alpha-Zn2V2O7, (001) slab, terminated by Zn over O, from the bulk band edges
functional: HSE
electron affinity χ: 3.81 eV